r2SCAN molecular dynamics predicts that the recoil ejection of Hf from the surface of hydroxylated monoclinic HfO2(001), with 7.6 bridging OH per nm², then modified (OH replaced by F: 5.7 per nm²) (kick along the outward normal to the Hf atom, which has 4 Hf-O and 2 Hf-F bonds to the surface and lies 1.16 Å below the highest atom, 1.06 nm² cell at 0 K, one trajectory after a recoil of 21.52 eV, the departing fragment being the kicked atoms with any ligands that hung on them, less any that have broken away) (remark: may be off, as the trajectory didn't conserve energy well) has a force pulling the departing fragment back (at 11.8 fs) of 6.92 eV/Å, a force pulling the departing fragment back (at 22.3 fs) of 5.93 eV/Å, a force pulling the departing fragment back (at 35.8 fs) of 5.68 eV/Å, a force pulling the departing fragment back (at 49.3 fs) of 4.55 eV/Å, a force pulling the departing fragment back (at 65.8 fs) of 7.17 eV/Å and a force pulling the departing fragment back (at 85.3 fs) of 4.63 eV/Å.
r2SCAN molecular dynamics predicts that the recoil ejection of AlF from the surface of F-modified α-Al2O3(0001) (O → 2 F, 7.3 nm⁻², from the bare surface) (kick along the outward normal to the group AlF as a whole with ligands that it shared with its neighbours, which has 2 Al-O, 3 Al-F and 1 F-Al bonds to the surface and whose Al lies 1.30 Å below the highest atom, 1.37 nm² cell at 0 K, one trajectory after a recoil of 8.921 eV, the departing fragment being the kicked atoms with any ligands that hung on them, less any that have broken away) (remark: may be off, as the trajectory didn't conserve energy well) has a force pulling the departing fragment back (at 119.73 fs) of -2.28 eV/Å and a force pulling the departing fragment back (at 210.29 fs) of 0.44 eV/Å.
r2SCAN molecular dynamics gives the recoil ejection of Si(CH3) from the surface of α-cristobalite SiO2(101) with 4.9 Si-CH3 per nm² (kick along the outward normal to the group Si(CH3) as a whole, which has 3 Si-O bonds to the surface and whose Si lies 2.42 Å below the highest atom, 1.63 nm² cell at 0 K, one trajectory after a recoil of 27.35 eV, the departing fragment being the kicked atoms with any ligands that hung on them, less any that have broken away) a force pulling the departing fragment back (at 4.89 fs) of 9.91 eV/Å, a force pulling the departing fragment back (at 9.84 fs) of 12.22 eV/Å, a force pulling the departing fragment back (at 15.82 fs) of 9.60 eV/Å, a force pulling the departing fragment back (at 23.05 fs) of 6.52 eV/Å, a force pulling the departing fragment back (at 31.38 fs) of 6.78 eV/Å and a force pulling the departing fragment back (at 220.41 fs) of -0.95 eV/Å.
r2SCAN molecular dynamics gives the recoil ejection of GeO from the surface of O-modified Ge(100) (18.8 O atoms/nm² added to the clean p(2×2) buckled-dimer surface) (kick along the outward normal to the group GeO as a whole with ligands that it shared with its neighbours, which has 3 Ge-O and 1 O-Ge bonds to the surface and whose Ge lies 1.11 Å below the highest atom, 1.28 nm² cell at 0 K, one trajectory after a recoil of 18.21 eV, the departing fragment being the kicked atoms with any ligands that hung on them, less any that have broken away) a force pulling the departing fragment back (at 8.5 fs) of 5.17 eV/Å, a force pulling the departing fragment back (at 17.42 fs) of 6.33 eV/Å, a force pulling the departing fragment back (at 27.17 fs) of 6.41 eV/Å, a force pulling the departing fragment back (at 38.78 fs) of 6.39 eV/Å, a force pulling the departing fragment back (at 52.98 fs) of 5.53 eV/Å and a force pulling the departing fragment back (at 73.33 fs) of 2.35 eV/Å.
r2SCAN molecular dynamics predicts that the recoil ejection of WO from the surface of O/W(110) at a coverage of 3.5 atoms/nm² (kick along the outward normal to the group WO as a whole with ligands that it shared with its neighbours, which has 10 W-W and 2 O-W bonds to the surface and whose W lies 1.15 Å below the highest atom, 0.85 nm² cell at 0 K, one trajectory after a recoil of 11.77 eV, the departing fragment being the kicked atoms with any ligands that hung on them, less any that have broken away) has a force pulling the departing fragment back (at 16.03 fs) of 4.72 eV/Å, a force pulling the departing fragment back (at 33.18 fs) of 4.35 eV/Å, a force pulling the departing fragment back (at 54.18 fs) of 5.25 eV/Å, a force pulling the departing fragment back (at 78.18 fs) of 0.53 eV/Å, a force pulling the departing fragment back (at 105.16 fs) of 3.59 eV/Å and a force pulling the departing fragment back (at 141.16 fs) of 3.36 eV/Å.